Simulation summary

| crystal | space group | case | theory | atomic volume [Å³ per atom] |
|---|---|---|---|---|
| tetragonal Ta2FeSi2 | P4/mbm | at a pressure of 8 GPa | mBEEF | 13.3 |